Computed values

scalar-relativistic r²SCAN run on Li–Cd pair (neutral atoms, isolated), lowest electronic state found, positive if the Cd end is positive finished: net electric dipole at a pair distance of 2.4 Å = -0.81 D, net electric dipole at a pair distance of 2.6 Å = -0.96 D
r²SCAN with semicore states run on non-crystalline In-Ga oxide of metal composition In:Ga = 1:1, O atom (bonded to 3 In and 1 Ga at 1.88 to 2.47 Å), defect-free, quenched sample 3 (remark: such values missed their lab check; a learned potential made the glass) finished: ¹⁷O QCC (C_Q) = 3.95 MHz